| Formula | Space group | Theory | Result |
|---|---|---|---|
| trigonal Cs2 I3 Rb1 | #164 | r2SCAN+rVV10 shifted to the HSE06 gap | n∞ 1.70; electronic dielectric constant 2.89; refractive index n (λ = 589 nm) 1.74; zero-frequency electronic birefringence Δn(0) 0.002; birefringence at a wavelength of 589 nm 0.002; Abbe no. 27 |
| SrHfSiO5 | C2/c | DFT-r2SCAN | ΔEf -3.5 eV per atom |
| monoclinic C12H9FOS2 | #4 | r2SCAN+rVV10 | valence-band separation Ev1 − Ev2 0.00 eV |
| triclinic C15H13ClN4O2 | #2 | DFT-HSE06 | theoretical smallest valence-to-conduction band separation at the same k-point 3.38 eV; theoretical SOC-corrected band gap 3.38 eV |